optB88-vdW predicts that a neutral missing tellurium atom (next to 4 Ni) in AuNi5Te8 [I-4m2] (28-atom supercell) has a DOS near EF (about ±0.4 eV) of 0.606 states/eV per atom. HSE06 gives Ti2SnO6 (10-10) [P-31m] (13.0-Å-thick slab) a computed energy band gap of 3.3 eV. r²SCAN-L gives SrSb2 [P21/m] a DOS near EF (about ±0.4 eV) of 0.240 states/eV per atom. AM05 gives Co3Cu (11-20) [R-3m] (4.9-Å-thick slab) (remark: doubtful: it includes the strain energy of another functional's geometry) a surface formation energy of 2.9 J m-2. r2SCAN predicts that lead on the aluminum site in Mn2CoAl [F-43m] (site fraction 1/8) (remark: doubtful: the run may have ended in a false, metastable or unconverged electronic or spin state) has an energy of substitution of 2.0 eV. r2SCAN predicts that Li2AuSn2 (001) [I41/amd] (19.6-Å-thick slab) has a computed energy band gap of 0.0 eV. r2SCAN predicts that the (110) surface of Ba2SrMg [P4/mmm] (9.2 Å film) has a mean distance to the closest neighbouring atom of 3.846 Å, a vertical distance between the film's topmost and bottommost nuclei of 6.200 Å and a shortest interatomic distance d_min of 3.624 Å. HSE06 gives Y3Ir2NiAl3 (10-10) [P-62m] (17.9-Å-thick slab) a computed energy band gap of 0.0 eV. PBEsol gives K2Li4LuScSb4 [C2/m] a calculated density of 4.395 g cm⁻³, a mean distance to the closest neighbouring atom of 2.889 Å, a unit-cell parameter a of 18.47 Å, a lattice constant b of 4.616 Å, a lattice parameter c of 7.992 Å and a lattice parameter β (conventional cell) of 115.6 deg. r2SCAN gives lead on the gold site in K2AuP [Cmcm] (site fraction 1/8) a unit-cell parameter a of 9.905 Å, a lattice constant b of 7.578 Å, a lattice parameter c of 6.059 Å, a mean distance between the dopant and its 2 nearest neighbours of 2.749 Å and a ΔV_atom/V_atom of 1.324 %. r2SCAN gives a neutral Al vacancy in Ga2AlP3 [Cc] (48-atom cell, from the pure elements) a ΔEf of 5.3 eV. EAM (force field) predicts that Co2NiCu [R3m] (remark: without LO-TO splitting) has a top zone-centre optical mode of 311 cm⁻¹. LDA gives AgGa2Se4 [P-42m] a DOS near EF (about ±0.4 eV) of 0.426 states/eV per atom. SevenNet-l3i5 (machine-learned potential) predicts that BaCaAg2TeSF2 [Imm2] has an average volume per atom of 22 Å3/atom. r2SCAN gives ordered Ta0.6Nb0.4W (110) [P2/m] (9.5-Å-thick slab) (remark: doubtful) a DOS near EF (about ±0.2 eV) of 0.778 states/eV per atom. mBEEF gives Sb substituting for S (site 3 of 5) in Zn7S5Te2 [P1] (1 in 10) a computed maximum gap around the Fermi energy of 1.503 eV and a computed gap between the highest occupied and lowest unoccupied levels of 0.000 eV.